DFT results

Compound, System, Theory, Remark, Result
elementary step SiH3Cl* + * → SiH2Cl* + H* on Mo(110), -, RPBE//rev-vdW-DF2, "it probably has a faster way to split; no saddle, as the path falls straight to the products", E_max(proposed path) − E(adsorbed reactant) 0.20 eV; energy of the highest point on the proposed path relative to the gas-phase reactant -1.62 eV
reaction O2* → 2 O* on Ru(0001) precovered with 2.9 tmm per nm², "1.02 nm² cell, tmm: trimethylenemethane", rev-vdW-DF2, "this method missed its lab check on clean surfaces' barriers; an adsorbed state may be short-lived; no saddle, as the path falls straight to the products; the top lies below the separated reactants or products", E_max(proposed path) − E(adsorbed reactant) -0.09 eV
cyclo[CH(SiH2)CHCHCHCH]* dissociation to (Cp)* and SiH2* over the Si-terminated hexagonal MoSi2(10-11) surface, -, optB88-vdW//rev-vdW-DF2, the same calculation in rev-vdW-DF2 missed its lab check; no saddle was found on the path, E_max(proposed path) − E(adsorbed reactant) 0.70 eV